Computed values

Te2O2SeS (Pm, monoclinic) was studied in RPA@r2SCAN, where its formation energy referenced to the P21/m phases of TeOSe and TeOS equals 3.228 meV atom⁻¹.